Task: estimate the r2SCAN result for Zr5Ge2As2 (Cmce, orthorhombic).
Answer: mean atomic volume 19.5 Å^3/atom

Q: What does r2SCAN give for V6CoGe (Pm-3, cubic)?
A: The total magnetic moment per atom is 0.00 Bohr magnetons per atom.

Task: estimate the r2SCAN+rVV10 result for SrCaPI (R3m, rhombohedral).
Answer: me* (DOS) 1.1 m_e, CB effective density of states at room temperature 3e+19 cm⁻³, energy difference between the first and second conduction bands 1.42 eV, mh 2.5 m_e, m*_DOS,h 3.6 m_e and effective density of states in the valence band at room temperature 1.7e+20 cm⁻³

Task: estimate the r2SCAN+rVV10 result for CdSb2 (P43212, tetragonal).
Answer: formation energy per atom -0.02 eV atom⁻¹